compound  space group  system  method  remark  result
gas-phase reaction MgCp(SiMe3) → MgCp + SiMe3  -  -  ωB97M(2)//PBE0-D3(BJ)  not checked against measurements  bond dissociation enthalpy at 298 K 234.0 kJ/mol
gaseous RuF6  -  name: ruthenium hexafluoride  binary-encounter-Bethe (BEB) theory on Hartree-Fock orbitals with an ωB97M-V threshold  not checked against measurements; its ionization threshold is unsure; Hartree-Fock's electronic state may differ from DFT's  total electron impact ionisation cross-section at 200 eV 8.31 Å²; total electron impact ionisation cross-section at 500 eV 5.74 Å²; total electron impact ionisation cross-section at 1000 eV 3.72 Å²
zirconium disilicide  Cmcm  silicon-site boron (B<sub>Si</sub>), Si site, Wyckoff 4c, nearest neighbor Si, d<sub>NN</sub> = 2.39 Å  RPBE  not checked against measurements  relative formation energy of B (most stable site = 0) under extreme Zr-rich conditions, at which a native defect forms at no energy cost 0.00 eV; relative formation energy of B (most stable site = 0) under extreme Si-rich conditions, at which a native defect forms at no energy cost 0.00 eV; formation energy relative to the most stable B site, at the midpoint of the chemical potential range 0.00 eV
hydroxylated monoclinic HfO2(-111), with 2.3 terminal OH and 2.3 bridging OH per nm²  -  N atom (bonded to 2 C, and to Hf of the surface) of intact adsorbed imidazole, coverage 0.76 per nm²  r2SCAN ΔSCF on r2SCAN+rVV10 geometries  not checked against measurements  core-level N 1s binding-energy shift (relative to N bonded to 2 C in gaseous imidazole) 0.74 eV; initial-state part of the N 1s shift (relative to N bonded to 2 C in gaseous imidazole) 2.19 eV; final-state (screening) part of the N 1s shift (relative to N bonded to 2 C in gaseous imidazole) -1.45 eV
wurtzite aluminum nitride  -  aluminum-site ruthenium (Ru<sub>Al</sub>), spin magnetic moments of 2 and 3 μB in charge states -1 and -2, respectively  DD-r2SCAN  the spin is unsure; a lower electronic state was found; such values missed their lab check  photon energy of vertical emission on electron capture at charge -1, if radiative 0.89 eV; vertical absorption energy for exciting an electron from the defect at charge -2 to the conduction band 3.01 eV; classical (Franck-Condon) emission energy for radiative hole capture at charge -2 3.64 eV; vertical excitation energy from the VBM to the defect level, initial charge state -1 5.75 eV
Rh(C<sub>2</sub>H<sub>4</sub>)(acac)(ads) → Rh(C<sub>2</sub>H<sub>4</sub>)(ads) + acac(ads) on Rh(111)  -  acac: acetylacetonate  rev-vdW-DF2  this method missed its lab check  activation energy (E<sub>a</sub>) relative to the adsorbed reactant state 0.27 eV
Si-terminated fluorite NiSi2(111) / 7 atomic planes of N-terminated rock-salt TiN(111) / Si-terminated fluorite NiSi2(111) junction  -  bottom layer first, near-coincidence cell with 7, 12 and 7 surface unit cells, strain no more than 1.9%, twist angles between neighbouring crystals' close-packed directions θ<sub>1</sub> = 11°, θ<sub>2</sub> = 11°, parallel lead orientations (no twin)  PBEsol + Landauer transport  the same calculation in r2SCAN missed its lab check on sharp joins of pure metals; an idealized interface  area-specific resistance 3.23 fΩ m²; ⟨R⟩, average electron reflection probability 65.9 %; areal Landauer conductance 0.2039 ×10¹⁵ S/m²
gaseous SnMe3(OH)  -  name: hydroxotrimethyltin  ωB97M-V without VV10//ωB97X-D3(BJ)  -  magnitude of the dipole moment 2.13 D
fluorite-type cobalt disilicide  -  migration of the As<sub>Si</sub>–V<sub>Si</sub> pair, path: the lowest for long-range travel  PBEsol  not checked against measurements  migration barrier 1.77 eV
ruthenium aluminide  Pm-3m  under uniaxial tension along [111], all other stress components relaxed  PBEsol  -  true tensile stress at 1% strain 3.20 GPa; true tensile stress at 2.5% strain 7.44 GPa; true tensile stress at 5% strain 13.2 GPa; true tensile stress at 7.5% strain 17.6 GPa; true tensile stress at 10% strain 20.7 GPa; true tensile stress at 12.5% strain 22.9 GPa
the reaction CH2CH* → CH2* + CH* on Al/Co-terminated CoAl(110)  -  -  optB88-vdW//rev-vdW-DF2  not checked against measurements  reaction energy at infinite separation of the adsorbed species 0.26 eV
second transition state in the aqueous cleavage of the Si-N bond of SiCl(OH)2-NHSiH3 (a cluster model of nitride with leftover Cl) by H3PO4  -  3 further explicit waters, etchant at 1 mol/L, associative path; at this point: 2 H transfers  B3LYP-D4/C-PCM  -  interatomic distance r(Si-N) for the bond to the departing group 1.776 Å; abs(ν<sub>imag</sub>) 789 cm^-1
CH<sub>3</sub>NCH<sub>2</sub>* on the Si-terminated RhSi(011) surface (MnP structure type, axes b < a < c)  -  -  rev-vdW-DF2  this method missed its lab check on binding energies  ΔG<sub>ads</sub> (harmonic approximation, 200 °C, 10 Pa) -0.20 eV; ΔG<sub>ads</sub> (harmonic approximation, 300 °C, 10 Pa) 0.04 eV; ΔG<sub>ads</sub> (harmonic approximation, 400 °C, 10 Pa) 0.29 eV
the Σ19 (532)[-111] symmetric tilt grain boundary in bcc Nb  -  -  r2SCAN + Landauer transport  this method missed its lab check; may depend on the cell's size  area-specific resistance 0.589 fΩ m²; ⟨R⟩, average electron reflection probability 52.5 %; areal Landauer conductance 0.8926 ×10¹⁵ S/m²
a-Si<sub>3</sub>N<sub>4</sub> with 4.3 NH<sub>2</sub>/nm² and 4.3 NH/nm²  -  reaction [C2H3O2]* + Mo(C6H6)2 → [C2H3O2]Mo(C6H6)* + C6H6 at a full inhibitor layer of acetic acid (bound by AcOH + NH2* → C2H3O2* + NH3; 4.3 per nm²), less one molecule per cell,, cell footprint 1.16 nm², gas pressure set to 10 Pa  transition-state theory on optB88-vdW//r2SCAN+rVV10  not checked against measurements; a structure isn't fully relaxed; from a constrained structure, not a true saddle; its edge-sharing tetrahedra may be unusually reactive; one patch of a glass that a learned potential made; the slab has a lower form; the true top may be higher; with estimated vibrations  log10 of the reactive sticking coefficient at 250 °C -2.2
Al_Ru substitutional defect at the coincidence-site interface of RuAl(110) and cubic (3C) SiC(111) with Si termination  -  substituting on the most open Ru site, one antisite atom per 1.64 nm², matched at 13:20 surface cells, rotated by 16.1°, SiC strained by 0.8% and -1.3%  r2SCAN  not checked against measurements; an idealized interface, with no sites tried inside the SiC; the host has moments that may be an artifact  impurity segregation energy with respect to a substitutional lattice site in bulk RuAl (negative if bound) 0.63 eV
silicon-doped HfO<sub>2</sub>, monoclinic P21/c polymorph, 18.8% cation-site doping  -  cell and ions relaxed to zero stress, single Hf<sub>26</sub>Si<sub>6</sub>O<sub>64</sub> SQS cell  HSE06  not checked against measurements; the monoclinic phase is strongly distorted  shortest cell edge in the pseudocubic setting 5.020 Å; intermediate axis length of the pseudocubic unit cell 5.056 Å; maximum pseudocubic lattice parameter 5.315 Å
Al<sub>7</sub>N<sub>8</sub>Sc  Cm  aluminum-site zinc (Zn<sub>Al</sub>), chemically ordered alloy, 2a site, 4 N neighbors, mean bond length 1.91 Å  DD-RSH-CAM  a lower state may be missing; the carriers may be the host's own; a charge may not be stable; a further charge may be stable; this method missed its lab check  maximum stable charge state 1 e
a-Al<sub>2</sub>O<sub>3</sub> (7.2 OH/nm²)  -  surface Al atom (bonded to 4 O, and to N of the adsorbate; 1.7 Å below the adsorbate-free surface's top heavy atom) beside intact adsorbed SiMe2(NMe2)2, coverage 0.90 × 10¹⁴ cm⁻²  r2SCAN ΔSCF on r2SCAN+rVV10 geometries  its lab check passed, but had no case like this; one small patch, and a learned potential made the glass; the surface is metastable, as it has a lower form; its calibration, in a metal, may not carry over  Al 2p3/2 XPS peak position on a binding-energy scale zeroed at the adsorbate-free surface's vacuum level and calibrated with one measured line 79.96 eV
heavily doped β-Ga<sub>2</sub>O<sub>3</sub> (C2/m) in which W occupies 1.67% of the Ga positions (N_W = 6.3×10²⁰ cm⁻³)  -  uncharged dopants in a regular array, each next to 6 oxygen atoms, r2SCAN lattice as before doping, mirror-only site symmetry, SOC ignored  TASK on r2SCAN geometries  not checked against measurements  calculated mean energy of the second-lowest majority-spin impurity band in the gap (above the valence band edge) 3.87 eV; calculated bottom of the second-lowest majority-spin impurity band in the gap (above the valence band edge) 3.86 eV; calculated top of the second-lowest majority-spin impurity band in the gap (above the valence band edge) 3.88 eV; filling of the second-lowest majority-spin impurity band in the gap 100 %; share on W of the second-lowest majority-spin impurity band in the gap 79 %; contribution from atoms neighbouring the W impurity to the second-lowest-lying majority-spin defect band in the gap 14 %
second transition state in the aqueous cleavage of the Si-O bond of Si(CH3)2F-OSiH3 (a cluster model of a low-k organosilicate) by F⁻  -  3 further explicit waters, etchant at 1 mol/L, associative path; at this point: Si-O breaks  B3LYP-D4/C-PCM  -  interatomic distance r(Si-O) for the bond to the departing group 2.714 Å; abs(ν<sub>imag</sub>) 60 cm^-1
NiAl  Pm-3m  randomly placed Al atoms on Ni sites, 2.8 per 100 lattice sites, or 6% of the Ni sites  PBEsol  -  root mean square deviation (RMSD) of atomic positions from the lattice sites 0.08 Å; largest principal strain against the perfect crystal at equal volume (in any cell, uncertain by up to 2 points) 0.2 %
clean Co(0001)  -  reaction CoCp2 → C10H9Co* + H* (by C-H scission; CoCp2 = bis(cyclopentadienyl)cobalt) at a full inhibitor layer of bis(dimethylamino)dimethylsilane (bound by SiMe2(NMe2)2 → SiC6H17N2* + ½ H2; 0.7 per nm²), 1.47 nm² supercell  optB88-vdW//r2SCAN+rVV10  not checked against measurements  reaction energy with the products still adsorbed, referenced to the separated reactants -1.61 eV
the gas-phase dissociative electron attachment e⁻ + SnH3(OH) → SnH3⁻ + OH  -  -  r2SCAN-D4//ωB97X-D3(BJ)  not checked against measurements  thermodynamic threshold energy at 0 K 1.85 eV
a single Au adatom on one layer of pseudomorphic Au on W(110)  -  -  r2SCAN+rVV10  this method missed its lab check on metal adatoms; the added element's arrangement is assumed  E<sub>ads</sub> (vs. isolated atom, negative = bound) -3.308 eV
titanium nitride  Fm-3m  (9 -1 1)-oriented surface, unreconstructed vicinal with (100) terraces, next-to-lowest-energy edge termination in PBEsol with chemical potentials halfway between their limits, least coordinated site 3-coordinate Ti, 0.5 N missing per repeat compared with bulk and terraces  r2SCAN+rVV10 on rescaled PBEsol geometries  not checked against measurements; run without spin, though a magnetic state lies lower  surface formation energy (chemical potentials midway between the pure elements' limits) 2.35 J/m2
a-InGaZnO<sub>4</sub> (cooling rate 270 K/ps)  -  hydroxyl's O at interstitial H (charge -1; with two electrons trapped on metals)  HSE06 ΔSCF on r2SCAN geometries  a learned potential made the glass; without the cell's charged background, about 0.2 eV higher per unit of positive charge; some sites may ionize in a larger cell; some sites aren't minima in HSE06; most sites include a lasting rearrangement of the glass; most sites are probably less stable than at charge +1  O 1s XPS binding-energy shift from the element's mean in the defect-free film (32-site average) 1.15 eV; minimum ΔE<sub>B</sub>(O 1s) over 32 sites, referenced to the mean for O in the defect-free film -0.04 eV; maximum ΔE<sub>B</sub>(O 1s) over 32 sites, referenced to the mean for O in the defect-free film 2.14 eV; average O 1s binding energy of the 3 sites bonded to 2 Ga and 1 Zn minus the average for O in the defect-free film 1.88 eV; O 1s ⟨ΔE<sub>b</sub>⟩ over the 4 sites with bonds to 2 In (zero at the mean O binding energy of the film without defects) 0.29 eV; average O 1s binding energy of the 5 sites bonded to 2 In and 1 Zn minus the average for O in the defect-free film 0.94 eV
near-interfacial V_O in an amorphous HfO<sub>2</sub>/In<sub>2</sub>O<sub>3</sub> bilayer, both layers amorphous  -  2.4 Å into the amorphous In2O3 from interface 1, total charge 0, reaction: the O vacancy + H2 → 2 H on its cations  RPBE + transition-state theory with a kT/h prefactor  one path at one site in one model; a route with other bond changes is lower; may include a change elsewhere in the stack; not checked against measurements  log10 of the ZPE-corrected reverse rate constant in s⁻¹ at 125 °C -1.7; log10 of the ZPE-corrected reverse rate constant in s⁻¹ at 400 °C 4.5
COOH on CO-precovered Ru(0001) (9.8 CO/nm²)  -  surface cell area 1.02 nm²  optB88-vdW//rev-vdW-DF2  the same calculation in rev-vdW-DF2 missed its lab check on clean surfaces  ΔE<sub>f</sub> (vs. H<sub>2</sub>O(g), CH<sub>4</sub>(g), H<sub>2</sub>(g)) 1.19 eV; weakening of adsorption relative to the clean surface (positive if weaker) 0.23 eV
amorphous InGaZnO_x (In/Ga/Zn molar ratio 2/1/1)  -  Zn atom (bonded to 4 O; 3.34 Å from the defect) at an O vacancy holding two H (charge 0; as two H on metals; the missing O was bonded to 2 In and 2 Zn; nearest metals Zn at 2.0 Å, In at 2.1 Å, In at 2.2 Å, Zn at 2.5 Å and Zn at 3.4 Å)  r2SCAN  not checked against measurements; a learned potential made the glass; with the core hole its sign may differ  initial-state Zn 1s binding energy relative to the average for zinc in the defect-free film 0.38 eV; Zn 1s BE shift (initial state only, same atom, defective minus pristine) 0.20 eV
elementary step Al(CH<sub>3</sub>)<sub>3</sub>* + ScBr<sub>3</sub>* → Al(CH<sub>3</sub>)<sub>3</sub>Br* + ScBr<sub>2</sub>* on Al/Sc-terminated Al<sub>3</sub>Sc(111)  -  -  r2SCAN+rVV10//rev-vdW-DF2  the same calculation in rev-vdW-DF2 missed its lab check; the saddle is only one stage's, and another may be higher; DFT didn't follow the whole path; the top lies below the separated reactants or products  E<sub>TS</sub> − E<sub>IS</sub>, with the reactants adsorbed separately as the initial state 0.77 eV
gaseous CH3CHNH2  -  -  ωB97M-V//ωB97X-D3(BJ)  not checked against measurements; the ion is at best metastable  adiabatic electron affinity (AEA) -0.50 eV